Simulation summary

crystal  symmetry  theory  optimally tuned short-range exact-exchange fraction [%]  ⟨r²⟩ − ⟨r⟩² of the Wannier function used for tuning [Å²]
ordered SnSe$_{0.5}$S$_{0.5}$  P2$_1$/m, no. 11  an optimally tuned hybrid (PBE-based)  24.1  3.10